Simulation summary

Within r2SCAN, vanadium chromium germanide (V2CrGe) in P4_2/mmc, no. 131 is found to have a volume of 13.0 Å³/atom.
Within r2SCAN, WRu3 in P63/mmc is found to have a mean interband ε2 from 800 to 2500 nm of 54.
Within r2SCAN, Zr3PdN in Cmcm is found to have a plasma frequency of 3.37 eV, a rms Fermi velocity of 3.82 ×10⁵ m/s, a resistivity times mean free path of 17.2 ×10⁻¹⁶ Ω m², a lowest plasma frequency of 2.90 eV, a highest plasma frequency of 3.74 eV and a resistivity times mean free path along best axis of 14.7 ×10⁻¹⁶ Ω m².
Within r2SCAN, Sr10(AsO4)6S in P-3, no. 147 is found to have an electrons per atom (filled shells, S 3p) of 5.4 and a band centre from the valence band top (filled shells, S 3p) of -0.19 eV.